First-principles data

| formula | space group | case | functional | remark | result |
|---|---|---|---|---|---|
| non-crystalline In–Ga–Zn oxide with [In]:[Ga]:[Zn] = 2:1:3 | - | O atom (bonded to 2 In and 2 Zn at 2.01 to 2.49 Å), defect-free, melt-quenched sample 1 | r²SCAN with semicore states | such values missed their lab check; a learned potential made the glass | ¹⁷O quadrupolar coupling constant C_Q -2.81 MHz |
| GaP (gallium monophosphide) | No. 216 | screw-oriented perfect dislocation, b = 1/2⟨110⟩, ξ ∥ ⟨110⟩, most favourable core geometry identified, periodic array of dipoles with cores spaced 19 Å | DFT-r2SCAN | the same calculation in HSE06 missed its lab check | E_HOMO − E_VBM(bulk), with bulk E_g = 1.85 eV 0.21 eV; lowest unoccupied level relative to the bulk VBM (bulk band gap 1.85 eV) 1.50 eV |
| low-density a-InGaZnO4 (ρ = 5.24 g/cm³) | - | O atom (bonded to 2 In, 1 Ga and 1 Zn at 1.85 to 2.38 Å), defect-free, melt-quenched sample 5 | HSE06 on r²SCAN geometries | such values missed their lab check; a learned potential made the glass | ¹⁷O quadrupolar coupling constant C_Q 4.29 MHz |
| step from cyclo[CH(O)CH2CH2CHCHCH]* and O* (initial state) to cyclo[CCH(O)CH2CH2CHCH]* and OH* (final state) on the Ru(10-11) facet | - | - | harmonic transition-state theory on optB88-vdW//rev-vdW-DF2 | the same calculation in rev-vdW-DF2 missed its lab check on barriers | log10(k_f/s⁻¹) at 200 °C, per site at unit coverages 0.7; log10(k_f/s⁻¹) at 300 °C, per site at unit coverages 2.9; log10(k_f/s⁻¹) at 400 °C, per site at unit coverages 4.5; log10 k_b (s⁻¹ per site, unit coverages) at 300 °C 5.3 |
| gas-phase reaction Ti(OMe)4(OMe2) → Ti(OMe)4 + Me2O | - | - | r²SCAN-D4//PBE0-D3(BJ) | not checked against measurements | bond dissociation enthalpy (BDE) at 298 K 37.3 kJ mol⁻¹ |
| the aqueous cleavage of the Si-N bond of Si(NH2)F2-NHSiH3 (a cluster model of silicon nitride) by water (helped by H3PO4) | - | 3 further explicit waters, etchant at 1 mol/L, associative path | LC-ωPBE-D3(BJ)/SMD//B3LYP-D4 | this method missed its lab check; the change with temperature is unreliable; probably overstates the barrier, as another protonated group would leave first; ωB97M-V's Si-N barriers are far below those from measured etch rates | per-bond log10 TST rate (rate in s⁻¹) for 1 M etchant at T = 80 °C 3.1; per-bond log10 TST rate (rate in s⁻¹) for 1 M etchant at T = 160 °C 4.7 |
| loss of one O atom from adsorbed CH3C(O)CHC(O)O to the Cu(111) surface, leaving CH3C(O)CHCO* and O* | - | - | harmonic transition-state theory on r²SCAN+rVV10//rev-vdW-DF2 | the same calculation in rev-vdW-DF2 missed its lab check on barriers | log10(k_f/s⁻¹) at 200 °C -1.1; log10(k_f/s⁻¹) at 300 °C 1.5; log10(k_f/s⁻¹) at 400 °C 3.4; log10 k_b (s⁻¹ per site, unit coverages) at 300 °C 8.8 |
| diamond-cubic germanium | - | Rh_Ge center, at the measured lattice, charge +1, atom: Ge with 1 Rh at 2.37 Å and 3 Ge at 2.48 Å, 2.4 Å from the defect | DFT-r2SCAN | - | ground-state q_Bader(Ge) 0.14 e; Ge Bader charge variation ΔQ with respect to the perfect lattice 0.14 e |
| m-hafnium(IV) oxide | - | Si_Hf center, charge +1, spin 1/2, about C1 symmetry, nucleus: Hf with 7 O at 2.02 to 2.39 Å, 2.07 Å from the atom with the most spin | PBEsol on HSE06 geometries | - | Voronoi spin population of the atom -0.009 electrons |
| non-crystalline In–Ga–Zn oxide with [In]:[Ga]:[Zn] = 4:2:3 | - | Zn atom (bonded to 4 O; 3.55 Å from the defect) at interstitial H (charge -1; as H on metal; nearest metals In at 1.9 Å, Ga at 2.0 Å, Ga at 2.1 Å, Ga at 2.8 Å and Zn at 3.4 Å) | LAK on r²SCAN geometries | such values missed their lab check; a learned potential made the glass; usually not the lowest form at this charge | ⁶⁷Zn quadrupole coupling constant (C_Q) -25.5 MHz |
| loss of one Br atom from adsorbed MoOBr2 to the surface, forming MoOBr* and Br*, on Si-terminated Mo3Si(110) | - | - | harmonic transition-state theory on optB88-vdW//rev-vdW-DF2 | the same calculation in rev-vdW-DF2 missed its lab check on barriers | log10(k_f/s⁻¹) at 200 °C 10.9; log10(k_f/s⁻¹) at 300 °C 11.2; log10(k_f/s⁻¹) at 400 °C 11.4; log10 k_b (s⁻¹ per site, unit coverages) at 300 °C 11.8 |
| gas-phase reaction SiCl2(OMe2) → SiCl2 + Me2O | - | - | a collision-limit estimate on PBE0-D3(BJ) | not checked against measurements | log10 of an upper bound on the high-pressure rate constant in s⁻¹ at 200 °C 10.6; log10 of an upper bound on the high-pressure rate constant in s⁻¹ at 300 °C 11.8; log10 of an upper bound on the high-pressure rate constant in s⁻¹ at 400 °C 12.6 |